formula  space group  system  theory  remark  computed band gap at the surface [eV]
AgCu<sub>3</sub>Al<sub>4</sub>Te<sub>8</sub>  P1, No. 1  face: (1 0 2)  a search for surface states (r2SCAN+rVV10)  may differ on a face or cut of like energy  1.21
ZnInPSe  R3m  -  a search for surface states (r2SCAN+rVV10)  -  1.30
zinc-blende BePo  F-43m, No. 216  -  a search for surface states (r2SCAN)  -  1.64
MgZn<sub>2</sub>S<sub>3</sub>  Cmc2<sub>1</sub>, No. 36  face: (1 0 0), atoms: as cut  a search for surface states (r2SCAN)  -  2.56
MgZrN<sub>2</sub>  I4<sub>1</sub>/amd, No. 141  face: (1 0 0)  a search for surface states (r2SCAN)  -  0.93
Zn3MoN4  Pmn21  face: (1 0 0)  a search for surface states (r2SCAN)  -  1.91
Sr<sub>2</sub>PbO<sub>4</sub>  Pbam, No. 55  face: (1 1 1), atoms: as cut  a search for surface states (r2SCAN)  -  1.02
ordered CdSe<sub>0.2</sub>S<sub>0.8</sub>  R3m, No. 160  -  a search for surface states (r2SCAN)  -  1.18
zincblende MgTe  -  -  a search for surface states (r2SCAN)  -  3.09
Ag<sub>3</sub>PbP<sub>7</sub>  P2<sub>1</sub>/m, No. 11  face: (0 0 1)  a search for surface states (r2SCAN)  a narrow gap among heavy atoms, without spin-orbit coupling  0.72